DFT results

According to r2SCAN+rVV10, Bi2Fe3O7 (space group P2_1, no. 4) has a volume of 13.6 Å³ per atom.